According to PBEsol, the Bi_Au defect in AuCa2N (space group Cmcm) (dopant: Bi, 12.5%) (remark: doubtful: the moment doesn't fit the electron count, so bands are partly filled on this k-mesh) has a net spin magnetization integrated over the cell of 0.664 μ_B and a max. atomic spin moment ms of 0.061 μ_B.
According to r2SCAN+D3(BJ), an isolated sheet of CdAt2 (space group P-3m1) (1 monolayer) has a cleaving energy of 0.21 J/m2.
At the HSE06 level, In5AlRh2Y6Ge4 (space group Amm2) (remark: doubtful: it includes the strain energy of another functional's geometry) shows a mixing energy relative to Y3RhAl3Ge2 and Y3RhIn3Ge2 in the P-62m structure of 1.440 meV atom⁻¹.
According to AM05, the neutral Sn_i defect in Sn2In4Au3 (space group P-3m1) (36 atoms per supercell, pure elements as reference) (remark: doubtful: it includes the strain energy of another functional's geometry) has a formation enthalpy of 1.44 eV.
At the r2SCAN level, the Cl_Se defect in Pt3Rb2Se4 (space group Fmmm) (dopant: Cl, 6.25%) shows a cell parameter a of 6.545 Å, a unit-cell parameter b of 11.36 Å, a c of 13.52 Å, an average distance from the dopant site to its 3 nearest neighbors of 2.911 Å and an atomic volume change ΔΩ/Ω0 of 0.151 %.
At the HSE06+D3 level, an isolated sheet of SnZrS4 (space group Cm) (1 monolayer) shows a cleaving energy of 0.22 J/m2.
According to r2SCAN, the Ga_Al defect (site 1 of 3) in Al4Pt3IrCa2 (space group C222) (1/12 substitution) has a cell parameter a of 5.992 Å, a unit-cell parameter b of 5.995 Å, a c of 10.25 Å, an average distance from the dopant site to its 4 nearest neighbors of 2.541 Å and an atomic volume change ΔΩ/Ω0 of 0.048 %.
At the r2SCAN level, the neutral H_i defect in Ta2Zr (space group Fd-3m) (periodic cell with 24 atoms) shows a largest displacement of a host atom of 0.081 Å.